Simulation summary

compound; symmetry; case; method; remark; result
gas-phase reaction Si(NMe2)4 + H2O → Si(NMe2)3(OH) + HNMe2; -; -; CCSD(T)//PBE0-D3(BJ); "not checked against measurements; the barrier from the reactants' complex may be much higher"; activation enthalpy at 298 K (one step, from separated reactants) 102.3 kJ/mol
electron-impact cracking of WH2F4 gas to WHF4⁺ + H + 2e⁻; -; -; ωB97M-V//ωB97X-D3(BJ); not checked against measurements; thermochemical threshold energy at 0 K 11.06 eV
single gas-phase pair of neutral H and C atoms; -; different orbitals for different spins, lowest state found; scalar-relativistic Hartree-Fock; unlike r2SCAN's; net number of unpaired spins (0.9 Å apart) 3
Rh; Fm-3m, No. 225; W_Rh at the (111) CTB; RPBE on r2SCAN geometries; not checked against measurements; "segregation energy (on the site nearest the fault plane, negative if bound) -0.053 eV; segregation energy (on the lowest site near the fault, negative if bound) -0.088 eV"
7.6×10²⁰ cm⁻³ Te-doped SiC (polytype 3C, F-43m, Si-site dopant fraction 1.56%); -; without spin-orbit coupling, periodic arrangement of neutral dopant atoms, undoped bulk r2SCAN cell dimensions; TASK on r2SCAN geometries; the same calculation in HSE06 missed its lab check; computed change in the band gap on doping (between the host-like band edges) -0.117 eV
Cu (111), bare; -; "reaction C3H7Cl2Si* + H2 → C3H8Cl2Si + H* at a full inhibitor layer of trichloro(propyl)silane (bound by Si(nPr)Cl3 → SiC3H7Cl2* + Cl*; 2.0 per nm²), 1.48 nm² surface unit cell, gas-phase pressure of 10 Pa"; transition-state theory on optB88-vdW//r2SCAN+rVV10; r2SCAN+rVV10 missed its lab check on layers' densities and losses; "log10 of the net rate per site in s⁻¹, ignoring competing reactions (150 °C) -6.0; log10 of the net rate per site in s⁻¹, ignoring competing reactions (250 °C) -4.3; log10 of the net rate per site in s⁻¹, ignoring competing reactions (350 °C) -3.1; log10 of the net rate per site in s⁻¹, ignoring competing reactions (450 °C) -2.3"
monoclinic HfO2; P21/c; interstitial H, charge -1, atom: O with 4 Hf at 2.09 to 2.30 Å, 2.2 Å from the defect; PBEsol ΔSCF on r2SCAN geometries; such values missed their lab check; "core-level O 1s binding-energy shift (relative to the same site in the perfect crystal) -0.52 eV; core-level O 1s binding-energy shift (relative to the mean over O's sites in the perfect crystal) -0.28 eV"
Ru; P63/mmc, No. 194; O interstitial at the 1/3⟨11-20⟩(0001) edge dislocation, b = 1/3⟨11-20⟩, ξ ∥ ⟨1-100⟩, gliding on (0001), periodic images of the defect 9.3 Å apart along the line; DFT (PBEsol); -; "distance from O to its nearest atom (in the bulk) 1.86 Å; Löwdin charge of O (in the bulk) -0.47 e"
1T-HfS2-monolayer-supported Ta5 cluster; -; lowest total energy among the structures sampled, no cluster-surface reaction; r2SCAN+rVV10; "this method missed its lab check; rests on an intact structure that is metastable against reacting with the surface; the program warned about an electronic state"; energy to detach one atom as an isolated adatom 1.52 eV
IrMo2B2; Pnnm, No. 58; at the r2SCAN equilibrium geometry, lattice constants ordered c < a < b; r2SCAN+SOC + Boltzmann transport with a constant mean free path; "the same calculation in r2SCAN missed its lab check; the mean Hall coefficient's sign depends on the scattering that is assumed"; "apparent carrier density from the size of the mean Hall coefficient at 295 K 3.59 ×10²² cm⁻³; Hall mobility at 295 K per nm of mean free path 1.01 cm²/(V s)"
gas-phase dissociation RhCp(CNMe)⁺ → RhCp + CNMe⁺; -; CNMe: methyl isocyanide; ωB97M-V//ωB97X-D3(BJ); not checked against measurements; dissociation energy at 0 K 7.32 eV
geminal-silanol-terminated α-quartz SiO2(0001) (9.7 OH nm⁻²); -; etch step (*O)2SiF2 + Cl2(g) → (*O)SiClF2 + *OCl (Cl2 breaking the Si-O back bond), supercell cross-section 1.44 nm²; r2SCAN+rVV10; "this method missed its lab check on barriers; a ligand bridges two atoms, which the equation doesn't show; a lower path may exist"; reverse barrier 0.41 eV